Calculated properties

crystal & case & method & remark & result \\
\hline
hydrogen interstitial (H_i) in amorphous Sn-Zn oxide with Sn:Zn = 1:2 & structure 6, 154 atoms per cell & r2SCAN + transition-state theory & a learned potential made the glass; the activation energy is too high, to judge by measurements on In-Ga-Zn oxides & log10 D (cm²/s) at 100 °C, q = +1 -15.8; log10 D (cm²/s) at 200 °C, q = +1 -12.7; log10 D (cm²/s) at 300 °C, q = +1 -10.7; log10 D (cm²/s) at 400 °C, q = +1 -9.3 \\
hydrogen interstitial (H_i) in amorphous In-Ga oxide with In:Ga = 1:2 & structure 6, 180 atoms per cell & DD-PBE0 + transition-state theory with r2SCAN prefactors & a learned potential made the glass; the activation energy is too high, to judge by measurements & log10 D (cm²/s) at 100 °C, q = +1 -17.1 \\
interstitial H in amorphous In-Ga-Zn oxide (In:Ga:Zn = 10:1:1) & 177-atom sample no. 2 & HSE06 (relaxed in HSE06) + transition-state theory with r2SCAN prefactors & a learned potential made the glass; the activation energy is too high, to judge by measurements & log10 D (cm²/s) at 100 °C, q = +1 -19.5; log10 D (cm²/s) at 200 °C, q = +1 -15.6; log10 D (cm²/s) at 300 °C, q = +1 -13.1; log10 D (cm²/s) at 400 °C, q = +1 -11.4 \\
interstitial H in amorphous Ga-Zn oxide (Ga:Zn = 1:2) & 156-atom sample no. 5 & HISS + transition-state theory with r2SCAN prefactors & a learned potential made the glass; the activation energy is too high, to judge by measurements & log₁₀ D$_{eff}$ (cm² s⁻¹) at 100 °C, accounting for trapping in charge state -1, with the Fermi level at the conduction-band minimum -26.9; log₁₀ D$_{eff}$ (cm² s⁻¹) at 200 °C, accounting for trapping in charge state -1, with the Fermi level at the conduction-band minimum -21.8; log₁₀ D$_{eff}$ (cm² s⁻¹) at 300 °C, accounting for trapping in charge state -1, with the Fermi level at the conduction-band minimum -18.4; log₁₀ D$_{eff}$ (cm² s⁻¹) at 400 °C, accounting for trapping in charge state -1, with the Fermi level at the conduction-band minimum -16.0 \\
interstitial H in amorphous In-Ga-Zn oxide (In:Ga:Zn = 1:2:1) & 171-atom sample no. 8 & r2SCAN + transition-state theory & a learned potential made the glass; the activation energy is too high, to judge by measurements & log10 D (cm²/s) at 100 °C, q = +1 -20.0; log10 D (cm²/s) at 200 °C, q = +1 -16.0; log10 D (cm²/s) at 300 °C, q = +1 -13.4; log10 D (cm²/s) at 400 °C, q = +1 -11.7 \\
hydrogen interstitial (H_i) in low-density amorphous InGaZnO$_{4}$, density 4.75 g/cc & structure 3, 168 atoms per cell & HSE06 + transition-state theory with r2SCAN prefactors & a learned potential made the glass; the activation energy is too high, to judge by measurements & log10 D (cm²/s) at 100 °C, q = +1 -22.6; log10 D (cm²/s) at 200 °C, q = +1 -18.1; log10 D (cm²/s) at 300 °C, q = +1 -15.3; log10 D (cm²/s) at 400 °C, q = +1 -13.2 \\
H at an interstitial site in amorphous In-Hf-Zn oxide (In:Hf:Zn = 3:1:2 at. ratio) & structure 3, 145 atoms per cell & HISS + transition-state theory with r2SCAN prefactors & a learned potential made the glass; the activation energy is too high, to judge by measurements on In-Ga-Zn oxides & log10 D (cm²/s) at 100 °C, q = +1 -19.2; log10 D (cm²/s) at 200 °C, q = +1 -15.4; log10 D (cm²/s) at 300 °C, q = +1 -12.9; log10 D (cm²/s) at 400 °C, q = +1 -11.2 \\
oxygen vacancy in amorphous indium–zinc oxide (In:Zn atomic ratio 1:2) & sample-averaged value & DD-PBE0 + transition-state theory with r2SCAN prefactors & a learned potential made the glass; not checked against measurements & log10 D (cm²/s) at 100 °C, q = +2 -18.0 \\
H at an interstitial site in amorphous In-Ga-Zn oxide (In:Ga:Zn = 1:4:1 at. ratio) & structure 6, 174 atoms per cell & r2SCAN + transition-state theory & a learned potential made the glass; the activation energy is too high, to judge by measurements & log10 D (cm²/s) at 100 °C, q = +1 -18.9; log10 D (cm²/s) at 200 °C, q = +1 -15.1; log10 D (cm²/s) at 300 °C, q = +1 -12.6; log10 D (cm²/s) at 400 °C, q = +1 -11.0 \\
hydrogen interstitial (H_i) in amorphous In-Hf oxide with In:Hf = 5:1 & sample-averaged value & HSE06 + transition-state theory with r2SCAN prefactors & a learned potential made the glass; the activation energy is too high, to judge by measurements on In-Ga-Zn oxides & log10 D (cm²/s) at 100 °C, q = +1 -18.0; log10 D (cm²/s) at 200 °C, q = +1 -14.4; log10 D (cm²/s) at 300 °C, q = +1 -12.1; log10 D (cm²/s) at 400 °C, q = +1 -10.4 \\
hydrogen interstitial (H_i) in amorphous In-W oxide with In:W = 5:1 & structure 2, 165 atoms per cell & HISS + transition-state theory with r2SCAN prefactors & a learned potential made the glass; the activation energy is too high, to judge by measurements on In-Ga-Zn oxides & log10 D (cm²/s) at 100 °C, q = +1 -23.3; log10 D (cm²/s) at 200 °C, q = +1 -18.6; log10 D (cm²/s) at 300 °C, q = +1 -15.5; log10 D (cm²/s) at 400 °C, q = +1 -13.4 \\
interstitial H in amorphous In-Ga-Zn oxide (In:Ga:Zn = 2:1:1) & 171-atom sample no. 7 & HISS + transition-state theory with r2SCAN prefactors & a learned potential made the glass; the activation energy is too high, to judge by measurements & log10 D (cm²/s) at 100 °C, q = +1 -15.6; log10 D (cm²/s) at 200 °C, q = +1 -12.7; log10 D (cm²/s) at 300 °C, q = +1 -10.8; log10 D (cm²/s) at 400 °C, q = +1 -9.4 \\